compound  system  functional  remark  result
Si–Si scission by aqueous HF/CH3COOH in Si(SiH3)F2-SiH3 (Si cluster model)  associative route in 1 M pre-associated etchant with 3 extra explicit solvent waters, an alternative to the lowest-lying route located  LC-ωPBE-D3(BJ)/SMD//B3LYP-D4  this method missed its lab check  Gibbs energy barrier at 25 °C (largest rise from the reactants or any minimum reached first) 92.2 kJ/mol
wet-etch step in which aqueous F⁻ breaks the Si-Ge bond of the SiGe cluster model SiH3-GeH3  explicit solvation by 3 further H2O, 1 mol dm⁻³ etchant, by an associative mechanism  LC-ωPBE-D3(BJ)/SMD//B3LYP-D4  this method missed its lab check; ωB97M-V's barriers for Ge and SiGe are far above those from measured etch rates  Gibbs energy barrier at 25 °C (largest rise from the reactants or any minimum reached first) 89.3 kJ/mol; log10 of the Eyring rate per bond in s⁻¹ (25 °C, 1 mol/L of etchant) -2.9
aqueous cleavage of the Si-O bond of SiF2-O in the ring SiF2O(SiH2O)4 (a cluster model of SiO2) by HF  explicit solvation by 3 further H2O, 1 mol dm⁻³ etchant, by an associative mechanism  LC-ωPBE-D3(BJ)/SMD//B3LYP-D4  this method missed its lab check  Gibbs energy barrier at 25 °C (largest rise from the reactants or any minimum reached first) 48.8 kJ/mol; log10 of the Eyring rate per bond in s⁻¹ (25 °C, 1 mol/L of etchant) 4.2
the aqueous cleavage of the Si-Ge bond of SiH(GeH3)2-GeH3 (a cluster model of SiGe) by water  3 further explicit waters, in pure water, an alternative to the lowest path found, direct path with no adduct  ωB97M-V/C-PCM//B3LYP-D4  this method missed its lab check; rough, as a constrained structure stands in for a saddle; ωB97M-V's barriers for Ge and SiGe are far above those from measured etch rates  Gibbs energy barrier at 25 °C (largest rise from the reactants or any minimum reached first) 155.3 kJ/mol
the aqueous oxidation of the Ge-H bond of Ge(GeH3)2(SiH3)-H (a cluster model of SiGe) by H2O2  3 further explicit waters, etchant at 1 mol/L, one-step oxidation  ωB97M-V/C-PCM//B3LYP-D4  this method missed its lab check; B3LYP-D4 and ωB97M-V disagree, so the saddle may be misplaced; probably too high, as this functional overestimates saddles with a long O-O bond; ωB97M-V's barriers for Ge and SiGe are far above those from measured etch rates  Gibbs energy barrier at 25 °C (largest rise from the reactants or any minimum reached first) 168.4 kJ/mol; log10 of the Eyring rate per bond in s⁻¹ (25 °C, 1 mol/L of etchant) -16.7
HF2⁻-induced splitting of the Hf–N bond in the oxidized hafnium nitride surface model Hf(OH)3-NH2 under aqueous conditions  with 3 extra explicit water molecules and 1 M etchant, route where the new group first attaches to the metal  r2SCAN-D4/SMD//B3LYP-D4  this method missed its lab check; the metal has fewer neighbors than in many solids, so may react far more easily than its film; the metal may hold too few waters; ωB97M-V's barriers on metals are below measured ones  Gibbs energy barrier at 25 °C (largest rise from the reactants or any minimum reached first) 49.2 kJ/mol; log10 of the Eyring rate per bond in s⁻¹ (25 °C, 1 mol/L of etchant) 4.2
the aqueous cleavage of the Si-O bond of Si(CH3)3-OSiH3 (a cluster model of a low-k organosilicate) by NH3  3 further explicit waters, etchant at 1 mol/L, associative path  ωB97M-V/C-PCM//B3LYP-D4  this method missed its lab check  Gibbs energy barrier at 25 °C (largest rise from the reactants or any minimum reached first) 124.2 kJ/mol; log10 of the Eyring rate per bond in s⁻¹ (25 °C, 1 mol/L of etchant) -9.0
aqueous MoO2(OH)-OMoO2OH + OH⁻ reaction (Mo–O cleavage, MoO3 cluster model)  hydrolysis reaction, 3 additional explicit waters, etchant concentration 1 mol/L  ωB97M-V/SMD//B3LYP-D4  this method missed its lab check; the metal has fewer neighbors than in many solids, so may react far more easily than its film; the metal may hold too few waters; ωB97M-V's barriers on metals are below measured ones; forms with a further bridge, which can be much lower, were left out  Gibbs energy barrier at 25 °C (largest rise from the reactants or any minimum reached first) 24.7 kJ/mol; log10 of the Eyring rate per bond in s⁻¹ (25 °C, 1 mol/L of etchant) 8.5
aqueous-phase hydrolysis of the Si-N linkage by H3O⁺ in the Si(NH2)3-N(CH3)SiH3 cluster representing SiCN  explicit solvation by 3 further H2O, 1 mol dm⁻³ etchant, by an associative mechanism  PBE0-D3(BJ)/SMD//B3LYP-D4  this method missed its lab check; probably overstates the barrier, as another protonated group would leave first; ωB97M-V's Si-N barriers are far below those from measured etch rates  Gibbs energy barrier at 25 °C (largest rise from the reactants or any minimum reached first) 66.0 kJ/mol; log10 of the Eyring rate per bond in s⁻¹ (25 °C, 1 mol/L of etchant) 1.2
SiON wet-etch step in which HF2⁻ cleaves the Si-N bond of the model cluster Si(OSiH3)2(NH2)-NHSiH3 in water  explicit solvation by 3 further H2O, 1 mol dm⁻³ etchant, by an associative mechanism  r2SCAN-D4/SMD//B3LYP-D4  this method missed its lab check; probably overstates the barrier, as another protonated group would leave first; ωB97M-V's Si-N barriers are far below those from measured etch rates  Gibbs energy barrier at 25 °C (largest rise from the reactants or any minimum reached first) 40.6 kJ/mol; log10 of the Eyring rate per bond in s⁻¹ (25 °C, 1 mol/L of etchant) 5.7
the aqueous cleavage of the Si-O bond of Si(OSiH3)2F-OSiH3 (a cluster model of SiO2) by HF2⁻  3 further explicit waters, etchant at 1 mol/L, associative path  PBE0-D3(BJ)/SMD//B3LYP-D4  this method missed its lab check; B3LYP-D4 and ωB97M-V disagree, so the saddle may be misplaced  Gibbs energy barrier at 25 °C (largest rise from the reactants or any minimum reached first) 60.7 kJ/mol; log10 of the Eyring rate per bond in s⁻¹ (25 °C, 1 mol/L of etchant) 2.2
cleavage of the Si–N bond of the silicon nitride cluster model Si(NH2)3-NHSiH3 by HF in aqueous solution  explicit solvation by 3 further H2O, 1 mol dm⁻³ etchant, by an associative mechanism  LC-ωPBE-D3(BJ)/SMD//B3LYP-D4  this method missed its lab check; probably overstates the barrier, as another protonated group would leave first; ωB97M-V's Si-N barriers are far below those from measured etch rates  Gibbs energy barrier at 25 °C (largest rise from the reactants or any minimum reached first) 57.9 kJ/mol; log10 of the Eyring rate per bond in s⁻¹ (25 °C, 1 mol/L of etchant) 2.6
acid hydrolysis of the Ge–N bond by aqueous H3O⁺ in the Ge(OH)3-NH2 cluster model of an oxidized germanium nitride surface  explicit solvation by 3 further H2O, 1 mol dm⁻³ etchant, by an associative mechanism  ωB97M-V/C-PCM//B3LYP-D4  this method missed its lab check  Gibbs energy barrier at 25 °C (largest rise from the reactants or any minimum reached first) 48.1 kJ/mol; log10 of the Eyring rate per bond in s⁻¹ (25 °C, 1 mol/L of etchant) 4.4
reaction of HF with SiF3–OSiH3 (model compound for SiO2) that cleaves the Si–O linkage in aqueous solution  explicit solvation by 3 further H2O, 1 mol dm⁻³ etchant, by an associative mechanism  ωB97M-V/C-PCM//B3LYP-D4  this method missed its lab check  Gibbs energy barrier at 25 °C (largest rise from the reactants or any minimum reached first) 44.2 kJ/mol; log10 of the Eyring rate per bond in s⁻¹ (25 °C, 1 mol/L of etchant) 5.0
splitting of Si(OSiH3)2(CH3)–OSiH3 (a cluster mimicking low-k organosilica) at the Si–O bond by F⁻ in water  explicit solvation by 3 further H2O, 1 mol dm⁻³ etchant, by an associative mechanism  ωB97M-V/C-PCM//B3LYP-D4  this method missed its lab check  Gibbs energy barrier at 25 °C (largest rise from the reactants or any minimum reached first) 79.6 kJ/mol; log10 of the Eyring rate per bond in s⁻¹ (25 °C, 1 mol/L of etchant) -1.2
wet-chemical oxidation of the Ge-Ge bond in a GeH(GeH3)(OH)-GeH3 cluster representing germanium by aqueous HO2⁻  with 3 more explicit water molecules and 1 mol dm⁻³ etchant, oxidation in more than one step, not the most favourable route found  ωB97M-V/C-PCM//B3LYP-D4  this method missed its lab check; rough, as a constrained structure stands in for a saddle; ωB97M-V's barriers for Ge and SiGe are far above those from measured etch rates  Gibbs energy barrier at 25 °C (largest rise from the reactants or any minimum reached first) 75.1 kJ/mol
HF2⁻-induced splitting of the Ti–N bond in the oxidized titanium nitride surface model Ti(OH)3-NH2 under aqueous conditions  with 3 extra explicit water molecules and 1 M etchant, route where the new group first attaches to the metal  r2SCAN-D4/SMD//B3LYP-D4  this method missed its lab check; the metal has fewer neighbors than in many solids, so may react far more easily than its film; the metal may hold too few waters; ωB97M-V's barriers on metals are below measured ones  Gibbs energy barrier at 25 °C (largest rise from the reactants or any minimum reached first) 22.3 kJ/mol; log10 of the Eyring rate per bond in s⁻¹ (25 °C, 1 mol/L of etchant) 8.9
aqueous cleavage of the Si-N bond of Si(NH2)-NH at a corner of the cage Si4(NH)6, whose other corners bear H (a cluster model of silicon nitride) by acid hydrolysis with H3O⁺  1 M etchant, 3 more waters treated explicitly, direct channel with no intermediate adduct, distinct from the lowest-lying path found  PBE0-D3(BJ)/SMD//B3LYP-D4  this method missed its lab check; ωB97M-V's Si-N barriers are far below those from measured etch rates  Gibbs energy barrier at 25 °C (largest rise from the reactants or any minimum reached first) 28.0 kJ/mol
wet-etch step in which aqueous F⁻ breaks the Si-O bond of the SiO2 cluster model Si(OSiH3)3-OSiH3  explicit solvation by 3 further H2O, 1 mol dm⁻³ etchant, by an associative mechanism  r2SCAN-D4/SMD//B3LYP-D4  this method missed its lab check  Gibbs energy barrier at 25 °C (largest rise from the reactants or any minimum reached first) 74.1 kJ/mol; log10 of the Eyring rate per bond in s⁻¹ (25 °C, 1 mol/L of etchant) -0.2
aqueous cleavage of the Si-O bond of Si-OH at a corner of the cage Si4O6, whose other corners bear H (a cluster model of SiO2) by H3PO4  explicit solvation by 3 further H2O, 1 mol dm⁻³ etchant, associative mechanism as an alternative to the lowest route found  LC-ωPBE-D3(BJ)/SMD//B3LYP-D4  this method missed its lab check  Gibbs energy barrier at 25 °C (largest rise from the reactants or any minimum reached first) 48.3 kJ/mol
GeH(SiH3)(OH)-H + OH⁻ (aqueous Ge-H cleavage, SiGe cluster model)  explicit solvation by 3 further H2O, 1 mol dm⁻³ etchant, associative mechanism as an alternative to the lowest route found  PBE0-D3(BJ)/SMD//B3LYP-D4  this method missed its lab check; ωB97M-V's barriers for Ge and SiGe are far above those from measured etch rates  Gibbs energy barrier at 25 °C (largest rise from the reactants or any minimum reached first) 103.6 kJ/mol
the aqueous cleavage of the Si-N bond of Si(OH)3-NHSiH3 (a cluster model of silicon nitride) by F⁻  3 further explicit waters, etchant at 1 mol/L, associative path  LC-ωPBE-D3(BJ)/SMD//B3LYP-D4  this method missed its lab check; ωB97M-V's Si-N barriers are far below those from measured etch rates  Gibbs energy barrier at 25 °C (largest rise from the reactants or any minimum reached first) 68.7 kJ/mol; log10 of the Eyring rate per bond in s⁻¹ (25 °C, 1 mol/L of etchant) 0.8
Si-O hydrolysis aided by H2PO4⁻ (aqueous, SiO2 modeled as the cluster Si(OSiH3)2F-OSiH3)  explicit solvation by 3 further H2O, 1 mol dm⁻³ etchant, by an associative mechanism  ωB97M-V/SMD//B3LYP-D4  this method missed its lab check  Gibbs energy barrier at 25 °C (largest rise from the reactants or any minimum reached first) 52.3 kJ/mol; log10 of the Eyring rate per bond in s⁻¹ (25 °C, 1 mol/L of etchant) 3.6; log10 of the second-order Eyring rate constant per bond in L mol⁻¹ s⁻¹ (25 °C, dilute limit) 3.6
Si-O cleavage by aqueous HO2⁻ (O-O bond preserved) in a SiF3-OSi(OH)3 cluster representing SiO2  explicit solvation by 3 further H2O, 1 mol dm⁻³ etchant, by an associative mechanism  ωB97M-V/C-PCM//B3LYP-D4  this method missed its lab check  Gibbs energy barrier at 25 °C (largest rise from the reactants or any minimum reached first, even off the path) 66.7 kJ/mol; log10 of the Eyring rate per bond in s⁻¹ (25 °C, 1 mol/L of etchant) 1.1
aqueous oxidation of the Si-Si bond of Si(GeH3)2(OH)-SiH3 (a cluster model of SiGe) by peracetic acid  with 3 more explicit water molecules and 1 mol dm⁻³ etchant, oxidation in more than one step, not the most favourable route found  PBE0-D3(BJ)/SMD//B3LYP-D4  this method missed its lab check  Gibbs energy barrier at 25 °C (largest rise from the reactants or any minimum reached first) 78.6 kJ/mol
aqueous Si–O cleavage of Si(OH)3-OH by the HF/H3O⁺ pair  explicit solvation by 3 extra waters, 1 molar etchant in preassociated form, associative channel  r2SCAN-D4/SMD//B3LYP-D4  this method missed its lab check  Gibbs energy barrier at 25 °C (largest rise from the reactants or any minimum reached first) 53.4 kJ/mol; log10 of the Eyring rate per bond in s⁻¹ (25 °C, 1 mol/L of preassociated etchant) 3.4
the aqueous oxidation of the Si-H bond of Si(OSiH3)3-H (a cluster model of silicon's native oxide) by H2O2 with F⁻  3 further explicit waters, etchant at 1 mol/L, its parts already together, multistep oxidation  r2SCAN-D4/SMD//B3LYP-D4  this method missed its lab check  Gibbs energy barrier at 25 °C (largest rise from the reactants or any minimum reached first) 52.1 kJ/mol; log10 of the Eyring rate per bond in s⁻¹ (25 °C, 1 mol/L of preassociated etchant) 3.7
aqueous cleavage of the B-O bond of [B(OH)F2-OSiH3]⁻ (a cluster model of borosilicate glass) by water  3 further explicit waters, in pure water, an alternative to the lowest path found, dissociative path  ωB97M-V/SMD//B3LYP-D4  this method missed its lab check; rough, as a constrained structure stands in for a saddle  Gibbs energy barrier at 25 °C (largest rise from the reactants or any minimum reached first) 110.0 kJ/mol
cleavage of the Si–O bond of Si(OH)2F-OH by F⁻ in water  explicit solvation by 3 further H2O, 1 mol dm⁻³ etchant, associative mechanism as an alternative to the lowest route found  ωB97M-V/C-PCM//B3LYP-D4  this method missed its lab check  Gibbs energy barrier at 25 °C (largest rise from the reactants or any minimum reached first) 75.4 kJ/mol
the aqueous cleavage of the Si-O bond of Si(OH)2-O in the ring Si(OH)2O(SiH2O) (a cluster model of strained SiO2) by HF with H3O⁺  3 further explicit waters, etchant at 1 mol/L, its parts already together, an alternative to the lowest path found, associative path  LC-ωPBE-D3(BJ)/SMD//B3LYP-D4  this method missed its lab check; a structure keeps a stray imaginary mode  Gibbs energy barrier at 25 °C (largest rise from the reactants or any minimum reached first) 40.3 kJ/mol
oxidation of the Si–Sn bond in the SiGeSn cluster model SiH3-SnH3 by HO2⁻ in water  microsolvated by 3 additional H2O, c(etchant) = 1 mol/L, oxidation in multiple steps  r2SCAN-D4/SMD//B3LYP-D4  this method missed its lab check  Gibbs energy barrier at 25 °C (largest rise from the reactants or any minimum reached first) 30.7 kJ/mol; log10 of the Eyring rate per bond in s⁻¹ (25 °C, 1 mol/L of etchant) 7.4
the aqueous oxidation of the Si-H bond of Si(GeH3)F2-H (a cluster model of SiGe) by peracetic acid  3 further explicit waters, etchant at 1 mol/L, multistep oxidation  r2SCAN-D4/SMD//B3LYP-D4  this method missed its lab check  Gibbs energy barrier at 25 °C (largest rise from the reactants or any minimum reached first) 25.2 kJ/mol; log10 of the Eyring rate per bond in s⁻¹ (25 °C, 1 mol/L of etchant) 8.4